PBEsol+DMFT predicts that manganese boride (MnB₄) (Pnnm, no. 58) has a highest long-lived on-site d-electron moment in the paramagnetic (PM) phase of 0.435 μB, a maximum equal-time d-shell moment of 1.790 μB and a ratio of the quasiparticle effective mass to the band mass of 1.853.
PBEsol+DMFT gives CoAgCu₃ intermetallic (R3m, no. 160) a highest long-lived on-site d-electron moment in the paramagnetic (PM) phase of 1.209 μB, a maximum equal-time d-shell moment of 1.737 μB and a ratio of the quasiparticle effective mass to the band mass of 3.211.
PBEsol+DMFT gives Ti₄CoCu₈Al₃ intermetallic (P4/mmm, no. 123) a highest long-lived on-site d-electron moment in the paramagnetic (PM) phase of 0.924 μB, a maximum equal-time d-shell moment of 1.702 μB and a ratio of the quasiparticle effective mass to the band mass of 1.632.
PBEsol+DMFT predicts that molybdenum boride (MoB) (I4₁/amd, no. 141) (under an applied pressure of 6 GPa) has a highest long-lived on-site d-electron moment in the paramagnetic (PM) phase of 0.061 μB, a maximum equal-time d-shell moment of 1.714 μB and a ratio of the quasiparticle effective mass to the band mass of 1.076.